1. Be₂S₃Se₂Zn₃ (space group R3m, No. 160): DFT (r2SCAN) calculated band gap 2.7 eV
2. CdMgNiO₃ (space group Cmcm, No. 63): WC density of states within about 0.4 eV of the Fermi level 0.284 states/eV per atom, spin polarisation near the Fermi level -48.32 %, largest spin moment on one atom 1.258 μB
3. rutile HfO2 (space group P42/mnm), +2.4% uniaxial strain along [100]: DFT (PBE) mean electronic relative permittivity 4.698 [experiment: unstrained HfO2 (phase not stated): electronic permittivity 4 (refractive index squared)]
4. CrB-type vanadium monoboride (space group Cmcm, No. 63): r²SCAN+rVV10 density of states within about 0.2 eV of the Fermi level 0.281 states/eV per atom, mean Fermi velocity 4.133 10⁵ m/s
5. GaSn₂ (space group Fm-3m, No. 225): DFT (PBE) (remark: doubtful) density of states within about 0.2 eV of the Fermi level 0.591 states/eV per atom, mean Fermi velocity 10.12 10⁵ m/s
6. ordered Cs₀.₅Li₀.₅TaO₃ (space group R3m, No. 160): DFT (PBEsol) hole mass (harmonic mean over directions) 1.592 m_e
7. Cr₃Mo (space group Cmmm, No. 65), +3% axial strain in the [010] direction: SevenNet-l3i5 (machine-learned potential) volume 13 Å³/atom
8. calcium dihydride (space group P4₂/mnm, No. 136): PBE+D3(BJ) calculated band gap 2.9 eV
9. C₄MoTa₂V (space group R-3m, No. 166), +0.5% (0001) biaxial strain: DFT (PBEsol) density of states within about 0.2 eV of the Fermi level 0.364 states/eV per atom, energy relative to the unstrained cell 0.924 meV/atom, mean in-plane stress, positive in tension 3.124 GPa
10. TiZr2TaSi4 (space group Pmm2): MACE-MPA-0 (machine-learned potential) (remark: without LO-TO splitting) highest zone-center phonon 348 cm-1
11. GaIn₂N₃ (space group Imm2, No. 44): PW91 (remark: doubtful: the gap is so narrow that the bands may be crossed or inverted) calculated smallest direct gap 0.143 eV
12. GeTiO3 (space group Pm-3m): MACE-MPA-0 (machine-learned potential) shear modulus (Hill average) 59.92 GPa, Young's modulus (Hill average) 159.5 GPa, elastic constant C11 271.9 GPa, elastic constant C12 99.65 GPa, elastic constant C44 46.83 GPa, Poisson's ratio (Hill average) 0.331